DFT results

ScNi5In7 (No. 44) / r²SCAN / average QTAIM atomic volume of Sc 12.8 Å^3 / average QTAIM atomic volume of Ni 14.4 Å^3 / average QTAIM atomic volume of In 19.7 Å^3
KNa2BaFeTi3Si4O18 (No. 1) / r2SCAN+U / average QTAIM atomic volume of K 17.9 Å^3 / average QTAIM atomic volume of Na 8.4 Å^3 / average QTAIM atomic volume of Ba 23.0 Å^3 / average QTAIM atomic volume of Fe 8.1 Å^3 / average QTAIM atomic volume of Ti 7.5 Å^3 / average QTAIM atomic volume of Si 2.8 Å^3